| Compound | Space group | Theory | E_coh (AFQMC) [eV per atom] | Proportion of the cohesion energy arising from correlation effects [%] |
|---|---|---|---|---|
| Ba2Sr(AsO4)2 | R-3m | AFQMC on cohesion (with the RPA's size correction) | 5.16 | 41 |
| Mg2Si2AsP3 | C2 | AFQMC on cohesion (with the RPA's size correction) | 3.76 | 43 |
| Ba2O8P2Zn | C2/m | AFQMC on cohesion (with the RPA's size correction) | 5.44 | 35 |
| Ba2FN | R-3m | AFQMC on cohesion (with the RPA's size correction) | 4.273 | 45 |